Compound	Space group	Theory	Formation energy per atom [eV per atom]
Cs2Pd3USe6	Fmmm	r²SCAN+rVV10	-1.05